First-principles data

Within r2SCAN, a neutral silicon vacancy (VSi) in ordered Mg0.5Zn1.5SiO4 (space group C2) (supercell size: 28 atoms) is found to have a net magnetic moment of the simulation cell (spin only) of 4 Bohr magnetons.

Mercury at the gallium position (HgGa) (site 1 of 3) in monoclinic GaTe (space group C2/m) (site fraction 1/18) was studied in r²SCAN+D4 (remark: doubtful), where its net magnetic moment of the simulation cell (spin only) equals 0.251 Bohr magnetons and its maximum site-projected spin moment equals 0.031 Bohr magnetons.

Within OFR2, molybdenum at the mercury position (MoHg) in wurtz-stannite HgCu2SiS4 (site fraction 1/4) is found to have a net magnetic moment of the simulation cell (spin only) of 2 Bohr magnetons and a maximum site-projected spin moment of 1.410 Bohr magnetons.

Within r2SCAN, zinc at the rhodium position (ZnRh) in RhIr9Mn2 (space group P4/mmm) (site fraction 1/4) (remark: doubtful) is found to have a net magnetic moment of the simulation cell (spin only) of 19.31 Bohr magnetons.

Within rVV10, sulfur at the bromine position (SBr) in BaH5O3Br (space group P4/nmm) (site fraction 1/4) is found to have a net magnetic moment of the simulation cell (spin only) of 1 Bohr magnetons and a maximum site-projected spin moment of 0.832 Bohr magnetons.

Within PBEsol, chlorine at the selenium position (ClSe) in SnHgCu2S2Se2 (space group Fmm2) (dopant: Cl, 25%) (remark: doubtful: the moment doesn't fit the electron count, so bands are partly filled on this k-mesh) is found to have a net magnetic moment of the simulation cell (spin only) of 0.825 Bohr magnetons and a maximum site-projected spin moment of 0.103 Bohr magnetons.

Within r2SCAN, bismuth at the silicon position (BiSi) in MoCaSiO5 (space group C2/c) (site fraction 1/4) is found to have a net magnetic moment of the simulation cell (spin only) of 7 Bohr magnetons and a maximum site-projected spin moment of 1.111 Bohr magnetons.

Within HSE06, scandium at the aluminum position (ScAl) in Al2NiO4 (space group I4_1/amd) (site fraction 1/8) is found to have a net magnetic moment of the simulation cell (spin only) of 8 Bohr magnetons and a maximum site-projected spin moment of 1.726 Bohr magnetons.

Si substituting for Bi in cubic K3Bi (space group Fm-3m) (1 in 8) was studied in PBEsol (remark: doubtful: the moment doesn't fit the electron count, so bands are partly filled on this k-mesh), where its net magnetic moment of the simulation cell (spin only) equals 1.25 Bohr magnetons and its maximum site-projected spin moment equals 0.710 Bohr magnetons.

Cobalt at the lithium position (CoLi) in NbSc2LiO6 (space group R3) (site fraction 1/4) was studied in AK13, where its net magnetic moment of the simulation cell (spin only) equals 2 Bohr magnetons and its maximum site-projected spin moment equals 2.048 Bohr magnetons.

Within TASK, tin at the bismuth position (SnBi) in TaBiO4 (space group Pnc2) (site fraction 1/4) is found to have a net magnetic moment of the simulation cell (spin only) of 1.001 Bohr magnetons and a maximum site-projected spin moment of 0.423 Bohr magnetons.

A neutral Te vacancy in CsLaTe2 (space group R-3m) (28-atom cell) was studied in r2SCAN (remark: doubtful: the moment doesn't fit the electron count, so bands are partly filled on this k-mesh), where its net magnetic moment of the simulation cell (spin only) equals 0.848 Bohr magnetons and its maximum site-projected spin moment equals 0.058 Bohr magnetons.

Within PBEsol, nickel at the palladium position (NiPd) (site 3 of 3) in CuAu2Pd5 (space group Pbam) (site fraction 1/20) (remark: doubtful) is found to have a net magnetic moment of the simulation cell (spin only) of 0.889 Bohr magnetons.

Cr substituting for Sc in thortveitite (Sc2Si2O7) (space group C2/m) (1 in 8) was studied in PBEsol, where its net magnetic moment of the simulation cell (spin only) equals 3 Bohr magnetons and its maximum site-projected spin moment equals 2.543 Bohr magnetons.

Zirconium at the lithium position (ZrLi) (site 2 of 2) in hexagonal LiO (site fraction 1/16) was studied in PBEsol, where its net magnetic moment of the simulation cell (spin only) equals 2.999 Bohr magnetons and its maximum site-projected spin moment equals 0.326 Bohr magnetons.

A neutral iridium vacancy (VIr) (site 1 of 2) in RhIr2Cr (space group I-4m2) (supercell size: 32 atoms) was studied in r²SCAN+rVV10 (remark: doubtful), where its net magnetic moment of the simulation cell (spin only) equals 15.87 Bohr magnetons.

Manganese at the tellurium position (MnTe) in alpha-TeO2 (space group P4_12_12) (site fraction 1/16) was studied in r2SCAN, where its net magnetic moment of the simulation cell (spin only) equals 3 Bohr magnetons and its maximum site-projected spin moment equals 2.416 Bohr magnetons.

Neutral antisite sodium on the indium sublattice (NaIn) in InCd2NaS4 (space group I-42m) (supercell size: 32 atoms) was studied in r²SCAN+D3(BJ), where its net magnetic moment of the simulation cell (spin only) equals 1.926 Bohr magnetons and its maximum site-projected spin moment equals 0.270 Bohr magnetons.

Phosphorus at the tellurium position (PTe) (next to 1 Cd and 3 Zn) in ordered Cd0.5Zn0.5S0.75Te0.25 (space group P3m1) (site fraction 1/6) was studied in vdW-DF (remark: doubtful), where its net magnetic moment of the simulation cell (spin only) equals 0.349 Bohr magnetons and its maximum site-projected spin moment equals 0.102 Bohr magnetons.

Aluminum at the germanium position (AlGe) (site 1 of 5) in Sn5Ge5Si2 (space group P3m1) (site fraction 1/15) was studied in r2SCAN (remark: doubtful), where its net magnetic moment of the simulation cell (spin only) equals 0.342 Bohr magnetons and its maximum site-projected spin moment equals 0.018 Bohr magnetons.

A neutral tungsten vacancy (VW) (next to 3 Se and 3 Te) in ordered WS0.5SeTe0.5 (space group P3m1) (supercell size: 24 atoms) was studied in r²SCAN+rVV10 (remark: doubtful: the moment doesn't fit the electron count, so bands are partly filled on this k-mesh), where its net magnetic moment of the simulation cell (spin only) equals 0.750 Bohr magnetons and its maximum site-projected spin moment equals 0.117 Bohr magnetons.

Within optB88-vdW, a neutral titanium vacancy (VTi) in TiBr2I (space group Ama2) (supercell size: 32 atoms) (remark: doubtful) is found to have a net magnetic moment of the simulation cell (spin only) of 0.440 Bohr magnetons.

Within PBEsol, Cu substituting for Sn in Sr2SnO4 (space group Cmce) (1 in 4) is found to have a net magnetic moment of the simulation cell (spin only) of 1 Bohr magnetons and a maximum site-projected spin moment of 0.416 Bohr magnetons.

Within PBEsol, rhodium at the beryllium position (RhBe) in zinc-blende BeS (space group F-43m) (site fraction 1/27) is found to have a net magnetic moment of the simulation cell (spin only) of 3 Bohr magnetons and a maximum site-projected spin moment of 1.349 Bohr magnetons.

Within r2SCAN, germanium at the indium position (GeIn) (site 1 of 2) in InScO3 (space group R3) (site fraction 1/8) (remark: doubtful) is found to have a net magnetic moment of the simulation cell (spin only) of 0.407 Bohr magnetons and a maximum site-projected spin moment of 0.015 Bohr magnetons.

Within BEEF-vdW, chromium at the nickel position (CrNi) (site 1 of 2) in Ni3GeS4 (space group I-42m) (site fraction 1/12) (remark: doubtful) is found to have a net magnetic moment of the simulation cell (spin only) of 1.773 Bohr magnetons.

Br substituting for O (site 1 of 7) in Ba3V4O13 (space group C2/c) (1 in 26) was studied in r²SCAN+D3(BJ), where its net magnetic moment of the simulation cell (spin only) equals 1 Bohr magnetons and its maximum site-projected spin moment equals 0.348 Bohr magnetons.

A neutral As vacancy (site 5 of 7) in InGa5AlAs7 (space group R3m) (42-atom cell) was studied in TM (remark: doubtful), where its net magnetic moment of the simulation cell (spin only) equals 0.110 Bohr magnetons and its maximum site-projected spin moment equals 0.016 Bohr magnetons.

Mo substituting for In in wurtzite InP (space group P63mc) (1 in 18) was studied in mTASK, where its net magnetic moment of the simulation cell (spin only) equals 1 Bohr magnetons and its maximum site-projected spin moment equals 0.834 Bohr magnetons.

Antimony at the copper position (SbCu) in InCuTe2 (space group I-42d) (site fraction 1/8) was studied in PBE0 (remark: doubtful), where its net magnetic moment of the simulation cell (spin only) equals 0.000 Bohr magnetons.

Manganese at the cobalt position (MnCo) in GaCoMo (space group F-43m) (site fraction 1/8) was studied in TM (remark: doubtful: the moment doesn't fit the electron count, so bands are partly filled on this k-mesh), where its net magnetic moment of the simulation cell (spin only) equals 0.667 Bohr magnetons and its maximum site-projected spin moment equals 0.587 Bohr magnetons.

Within PBEsol, silver at the mercury position (AgHg) in HgCu2O4 (space group I4_1/a) (site fraction 1/4) is found to have a net magnetic moment of the simulation cell (spin only) of 0.999 Bohr magnetons and a maximum site-projected spin moment of 0.283 Bohr magnetons.